With r²SCAN+U, we obtain for Ni$_{3}$NbO$_{6}$ [P2/c] a ΔE$_{f}$ of -1.77 eV atom⁻¹. With DD-RSH-CAM with spin-orbit coupling, we obtain for bismuth sesquioxide (Bi$_{2}$O$_{3}$) [R3] a computed band-gap energy of 3.68 eV. Experimentally, Bi2O3 (α, monoclinic, P21/c) has a band gap of 2.8 eV. Calculations on AlSi2C2N [P63mc] with r2SCAN yield a ΔE$_{f}$ of -0.71 eV atom⁻¹. With PBEsol, we obtain for LiNiN [P$\bar{6}$m2] a ΔE$_{f}$ of -0.06 eV atom⁻¹.